Calculated properties

## TlOBr in R-3m, orbitals: Br O Tl
r²SCAN+rVV10 results
share of Tl p at the bottom of a free layer's empty states: 0.0 %